At the LAK level, PbCuCs2F6 [#225] (at the lattice parameters of Cs2AgPbF6) shows a net magnetic moment μ of 0.1 μ_B/atom.
At the MACE-MPA-0+D3(BJ) (machine-learned potential) level, LiNa2Sb [#216] shows a softest optical mode frequency at q = 0 (negative if unstable) of 122.6 cm⁻¹.
At the PET-OMAD-S (machine-learned potential) level, hexagonal Be3N2 (biaxial ε∥ = +1.2%, (0001) plane) shows a total energy per atom referenced to zero strain of 3.455 meV per atom and a ⟨σ∥⟩ (tension positive) of 6.664 GPa.
According to r²SCAN+rVV10, Ni2HfP2 [#164] has an E_f of -0.9 eV atom⁻¹.
At the HSE06 hybrid DFT level, Zn2AuBa [#166] (at the lattice parameters of BaPdZn2) shows a calculated energy gap of 0.0 eV.
At the vdW-DF-cx level, InZn2 [C2/m] shows an average volume per atom of 18 Å3/atom.
According to HSE06 hybrid DFT, Hf2Si [#140] (uniaxial strain ε = +1% along [110]) has an average volume per atom of 19 Å3/atom.
According to HSE06 hybrid DFT, IrMoZrTi [#216] (at the lattice parameters of TiTaMoIr) has a N(E) within ~0.2 eV of EF of 0.544 states/eV per atom and an average vF of 5.139 10⁵ m/s.
According to DFT-LDA, CuRbTe [#187] has a calculated minimum vertical band gap of 0.694 eV.
According to SevenNet-l3i5 (machine-learned potential), AlCuNi [#38] has an E_f of -0.3 eV atom⁻¹.
At the DFT (PBEsol) level, C54 TiGe2 [Fddd] shows a N(E) within ~0.2 eV of EF of 0.360 states/eV per atom.
According to r2SCAN meta-GGA, Zn3Mg2Se4Te [#44] (at 8 GPa) has a unit-cell parameter a of 3.979 Å, a b-axis lattice constant of 4.007 Å, a cell length c of 28.35 Å, a density of 5.056 g cm⁻³, a ⟨dNN⟩ of 2.425 Å and a min. Zn–1NN distance of 2.387 Å.